## Hf3ZrO8 (R-3m), at 15 GPa
WC results
calculated smallest direct gap: 3.751 eV

## HfZrSeO5 (Pm), -0.5% uniaxial strain along [010]
HSE06+D3 results
calculated smallest direct gap: 1.964 eV
energy relative to the unstrained cell: 0.301 meV/atom
uniaxial stress, positive in tension: -1.485 GPa

## monoclinic Au₂SO₃ (P2₁/c)
DFT-r2SCAN results
calculated smallest direct gap: 1.710 eV

## trigonal SnAl₂CdO₆ (P3̄m1), +1% biaxial strain in the (0001) plane
DFT-HSE06 results
calculated smallest direct gap: 0.315 eV